tetragonal W2Ta3Ni in P4/mmm by DFT (PBEsol) => bulk modulus 244 GPa
MnCoSn in I4mm by LDA (VWN) => calculated band gap 0.00 eV
TiMoCu4Ag2 in P-4m2 by SevenNet-0 (machine-learned potential) => volume 14.5 Å³ per atom
trigonal ytterbium oxysulfide in P-3m1, 3 GPa by r2SCAN-L (remark: 4f levels left out) => calculated smallest direct gap 3.545 eV
PbPtO3 in Cmcm by hybrid DFT (HSE06) => volume 13.1 Å³ per atom
orthorhombic Hf3Sc2In3 in Immm by DFT (r2SCAN) => volume 21.9 Å³ per atom
tetragonal Lu2GeO2 in I4/mmm by DFT (r2SCAN) => energy of formation -2.64 eV per atom
orthorhombic Hg3TeSe2 in Cmc21 by DFT-LDA (remark: doubtful: it includes the strain energy of another functional's geometry) => energy of formation -0.13 eV per atom
tetragonal CrNiAl2 in P4/mmm by MS0 => net moment 0.60 μB per atom
triclinic C10H10Cl2CdN6O2 in P-1 by rVV10 => volume 10.7 Å³ per atom
monoclinic Y5O7 in C2/m, [010] axis strained uniaxially by +1.5% by DFT (r2SCAN) => density of states within about 0.4 eV of the Fermi level 0.139 states/eV per atom, energy relative to the unstrained cell 2.364 meV/atom, uniaxial stress, positive in tension 3.703 GPa
tetragonal gadolinium oxytelluride in I4/mmm by PBEsol+SOC => largest spin moment on one atom 6.730 μB, largest orbital moment on one atom, in size 0.027 μB
rhombohedral In2Al5P3As4 in R3m, 4 GPa by EV93 => hole mass (harmonic mean over directions) 0.323 m_e
orthorhombic CdRu2P in Cmcm by DFT (r2SCAN) => energy of formation -0.32 eV per atom
tetragonal LiBiOSe in P4/nmm by DFT (PBEsol) (remark: doubtful) => hole mass (harmonic mean over directions) 0.714 m_e
tetragonal VMo2SiN2 in P4mm by DFT (r2SCAN) => calculated band gap 0.00 eV